DFT results

amorphous SiO2 with 4.1 OH per nm², N atom (in C3H8HfN; bonded to 2 C and Hf) of the adsorbed product of the step O-H* + (O)2Hf(NEtMe)2* → (O)3Hf(NEtMe)* + HNEtMe (earlier: Hf(NEtMe)4 binds at O-H and loses NEtMe as HNEtMe, then the grafted group loses NEtMe as HNEtMe to another O-H), coverage 0.69 per nm²; HSE06 ΔSCF on r2SCAN+rVV10 geometries (remark: its lab check passed, but had no case like this; one small patch, and a learned potential made the glass; the surface is metastable, as it has a lower form; the product may have lower forms); N 1s XPS peak position on a binding-energy scale zeroed at the adsorbate-free surface's vacuum level and calibrated with one measured line 403.73 eV
Mo(110), with half a layer of O in threefold hollows (2×1), N atom (in N2; bonded to N) of reacted N2O (split into N2 (on Mo) and O (on Mo)), coverage 0.89 per nm²; RPBE ΔSCF on r2SCAN+rVV10 geometries (remark: other products may be lower); nitrogen 1s electron binding energy below the Fermi level after calibration against a single experimental peak 398.84 eV
Si3N4(0001) (β phase, NH2: 6.0 nm⁻², NH: 6.0 nm⁻²), N atom (in C6H23HfN6Ti; bonded to 2 H and Hf; accepting an H bond from N) of the adsorbed product of the step Hf-N-H* + Ti(NMe2)4 → Hf-N-Ti(NMe2)3* + HNMe2 (earlier: HfCl4 binds at N-H and loses Cl as HCl, then NH3 replaces the grafted group's Cl with NH2, releasing HCl (three times)), adsorbed at an areal density of 0.67/nm²; r2SCAN ΔSCF on r2SCAN+rVV10 geometries (remark: its lab check passed, but had no case like this; the product may have lower forms); N 1s XPS peak position on a binding-energy scale zeroed at the adsorbate-free surface's vacuum level and calibrated with one measured line 400.85 eV; ΔBE(N 1s) vs. the substrate peak 0.43 eV; N 1s initial-state shift vs. the substrate line -0.20 eV; screening component of the substrate-referenced nitrogen 1s binding-energy shift 0.63 eV
O-precovered Ru(0001) (0.25 ML, hcp sites, 2×2), N atom (bonded to 2 C and Ta; one of 5 alike) of intact adsorbed Ta(NMe2)5, adsorbed at an areal density of 0.99/nm²; RPBE ΔSCF on r2SCAN+rVV10 geometries (remark: its lab check passed, but had no case like this; the hole is probably overscreened in this small cell); nitrogen 1s electron binding energy below the Fermi level after calibration against a single experimental peak 397.88 eV
bare monoclinic HfO2(-111), N atom (in C3H10NSi; bonded to H and Si, and to Hf of the surface) of reacted SiMe3(NHSiMe3) (split into C3H9Si (on O) and C3H10NSi (on Hf)), coverage 0.76 per nm²; r2SCAN ΔSCF on r2SCAN+rVV10 geometries (remark: its lab check passed, but had no case like this; other products may be lower); N 1s XPS peak position on a binding-energy scale zeroed at the adsorbate-free surface's vacuum level and calibrated with one measured line 401.68 eV
NH-terminated TiN(111) (1 ML of NH on the sites of the next N layer), surface N atom (bonded to 3 Ti, and to Mo of the adsorbate; 0.1 Å above the adsorbate-free surface's top heavy atom) beside the adsorbed product of the step N-H* + MoO2Cl2 → N-MoO2Cl* + HCl, adsorbed at an areal density of 1.08/nm²; r2SCAN ΔSCF on r2SCAN+rVV10 geometries (remark: its lab check passed, but had no case like this; an idealized termination; the product may have lower forms); nitrogen 1s electron binding energy below the Fermi level after calibration against a single experimental peak 396.76 eV; ΔBE(N 1s) vs. the substrate peak -0.46 eV; N 1s initial-state shift vs. the substrate line -0.59 eV; screening component of the substrate-referenced nitrogen 1s binding-energy shift 0.13 eV
hydroxylated m-ZrO2(-111) slab with 4.5 bridge-bonded OH per nm² of surface, N atom (in C6H4N3; bonded to N and C, and to Zr of the surface) of reacted benzotriazole (split into C6H4N3 (on Zr) and H (on O)), adsorbed at an areal density of 0.75/nm²; HSE06 ΔSCF on r2SCAN+rVV10 geometries (remark: its lab check passed, but had no case like this; other products may be lower); N 1s XPS peak position on a binding-energy scale zeroed at the adsorbate-free surface's vacuum level and calibrated with one measured line 404.24 eV